Computed values

crystal	symmetry	functional	energy of formation [eV per atom]
ScCu3	No. 194	hybrid DFT (HSE06)	-0.15